We ran DFT (PBE) on Hf₂CN (space group R3̄m) and found that its density of states N(E) averaged over approximately E_F ± 0.4 eV is 0.214 states/eV per atom.
We ran PBE+D3 on a (001)-oriented film of magnesia (about 8 Å thick, with Zn for the outermost Mg) and found that its calculated direct band gap is 2.703 eV.
We ran HSE06@PBE on a 2D sheet of Sn₃S₄Se₂ (space group Cm) (1 layer) (remark: doubtful) and found that its electron affinity χ is 4.88 eV.
We ran MACE-MPA-0+D3(BJ) (machine-learned potential) on BiSbS3 (space group C2/m) and found that its mean atomic volume is 24.4 Å³/atom.